Compound  Space group  Case  Functional  Remark  Result
CaPdNi2  R-3m  neutral Ca vacancy (6-fold site), 36-atom cell  HSE06  -  average DOS within approximately ±0.4 eV of the Fermi level 0.259 states/eV per atom; DOS spin polarization near E_F -15.11 %; net magnetic moment of the simulation cell (spin only) 13.01 μ_B; maximum site-projected spin moment 1.030 μ_B
rhombohedral Ge₂BiGaTe₅  R3m  V_{Bi}⁰ center, 36-atom cell  rVV10  doubtful  average DOS within approximately ±0.4 eV of the Fermi level 0.531 states/eV per atom
orthorhombic W₂Mo₂Ir₃Pt  Pmm2  V_{W}⁰ center, 32-atom cell  HSE03  -  average DOS within approximately ±0.4 eV of the Fermi level 0.586 states/eV per atom
cubic Hf₂Ru₆C  Fm3̄m  N_{C} center, 1 in 4  HSE06  -  average DOS within approximately ±0.4 eV of the Fermi level 0.542 states/eV per atom
orthorhombic Rh₅Ga₂Ge  Pbam  Ge_{Ga}⁰ center, 32-atom cell  r²SCAN  -  average DOS within approximately ±0.4 eV of the Fermi level 0.511 states/eV per atom
tetragonal Ca₂Ni₃GaGe₄  P4̄m2  V_{Ni}⁰ center (5-fold site), 30-atom cell  LDA  -  average DOS within approximately ±0.4 eV of the Fermi level 0.458 states/eV per atom
hexagonal Zr₃In  P6₃/mmc  -  HISS  doubtful: the average over energy may be far from the value at the Fermi level itself, and can even change the other way  average DOS within approximately ±0.4 eV of the Fermi level 0.679 states/eV per atom
monoclinic MgIrZn  C2/m  Zn_{Mg}⁰ center, 36-atom cell  HSEsol  -  average DOS within approximately ±0.4 eV of the Fermi level 0.400 states/eV per atom
tetragonal Sc₄IrPd₃  P4/mmm  V_{Sc}⁰ center (next to 8 Pd and 6 Sc), 32-atom cell  r²SCAN  -  average DOS within approximately ±0.4 eV of the Fermi level 0.566 states/eV per atom
half-Heusler ErNiSb  F-43m  -  r²SCAN  -  average DOS within approximately ±0.4 eV of the Fermi level 1.347 states/eV per atom; DOS spin polarization near E_F -95.83 %; maximum site-projected spin moment 2.946 μ_B
trigonal ordered NbWS₀.₅Te₃.₅  P3m1  Nb_{W}⁰ center (next to 3 S and 3 Te), 36-atom cell  r2SCAN+rVV10  -  average DOS within approximately ±0.4 eV of the Fermi level 0.527 states/eV per atom
tetragonal SrPt₂GaGe  P4/nmm  V_{Sr}⁰ center, 30-atom cell  r2SCAN+SOC  -  average DOS within approximately ±0.4 eV of the Fermi level 0.521 states/eV per atom
trigonal Zr₃TaNb₂N₆  P3m1  W_{Nb} center (site 2 of 2), 1 in 8  HSE06  -  average DOS within approximately ±0.4 eV of the Fermi level 0.246 states/eV per atom
hexagonal WRh₃  P6₃/mmc  Ir_{W} center, 1 in 6  vdW-DF-C09  -  average DOS within approximately ±0.4 eV of the Fermi level 0.911 states/eV per atom
tetragonal Au₅AgSb  P4/mmm  Au_{Ag}⁰ center, 28-atom cell  PBEsol  -  average DOS within approximately ±0.4 eV of the Fermi level 0.361 states/eV per atom
hexagonal Ca₂Cu₃Ga  P6₃/mmc  -  HISS  -  average DOS within approximately ±0.4 eV of the Fermi level 0.308 states/eV per atom
rhombohedral V₃Cr₄  R3m  Mn_{V} center (site 1 of 3), 1 in 12  r2SCAN+rVV10  -  average DOS within approximately ±0.4 eV of the Fermi level 0.705 states/eV per atom
Ti6VMoC4  R3m  neutral O interstitial, 24-atom cell  MGGAC  -  average DOS within approximately ±0.4 eV of the Fermi level 0.617 states/eV per atom
NbWS₂Te₂  -  nanosheet  BEEF-vdW  doubtful: the cells may differ in a second way, such as a distortion that only some of them made, so their differences needn't come from the stated change  average DOS within approximately ±0.4 eV of the Fermi level 0.549 states/eV per atom
monoclinic Y₃Mn₂Ge₇  P2/m  Ge_{Mn}⁰ center, 24-atom cell  HSE06  -  average DOS within approximately ±0.4 eV of the Fermi level 0.385 states/eV per atom
IrRh2Zn  I-4m2  neutral Rh-on-Zn antisite, 32-atom cell  optPBE-vdW  -  average DOS within approximately ±0.4 eV of the Fermi level 0.874 states/eV per atom
Mo₂GaC MAX phase  P6₃/mmc  Sb_{Mo} center, 1 in 16  PBEsol  -  average DOS within approximately ±0.4 eV of the Fermi level 0.596 states/eV per atom
tetragonal MgYSn₂  P4/mmm  Ca_{Mg} center, 1 in 8  r²SCAN  -  average DOS within approximately ±0.4 eV of the Fermi level 0.461 states/eV per atom
orthorhombic Ta₆CN₅  Amm2  -  PBEsol  -  average DOS within approximately ±0.4 eV of the Fermi level 0.126 states/eV per atom; enthalpy of mixing ΔH_mix from the P6̄2m end members TaN and TaC -51.34 meV per atom
orthorhombic LaCoPdP₂  Cmme  -  HSE06  -  average DOS within approximately ±0.4 eV of the Fermi level 0.301 states/eV per atom
tetragonal Cu₃CdSn₂O₆  P4mm  -  r2SCAN+rVV10  -  average DOS within approximately ±0.4 eV of the Fermi level 0.235 states/eV per atom
orthorhombic WIrRh₂  Amm2  V_{Rh}⁰ center (site 3 of 3), 32-atom cell  HSE06  -  average DOS within approximately ±0.4 eV of the Fermi level 0.453 states/eV per atom
cubic Y₄O  Pm3̄m  Cl_{O} center, 1 in 8  vdW-DF  -  average DOS within approximately ±0.4 eV of the Fermi level 1.189 states/eV per atom
tetragonal TiRu₅Al₄  P4/mmm  V_{Al}⁰ center (site 2 of 2), 40-atom cell  r²SCAN  -  average DOS within approximately ±0.4 eV of the Fermi level 0.731 states/eV per atom
trigonal TiRhP  P31m  V_{Ti}⁰ center, 27-atom cell  HSEsol  -  average DOS within approximately ±0.4 eV of the Fermi level 0.510 states/eV per atom
orthorhombic ordered V₃Te₁.₅Se₀.₅  Amm2  -  vdW-DF3-opt2  -  average DOS within approximately ±0.4 eV of the Fermi level 0.750 states/eV per atom
L12 Pt₃Sn  -  In_{Pt} center, 1 in 24  r²SCAN  -  average DOS within approximately ±0.4 eV of the Fermi level 0.348 states/eV per atom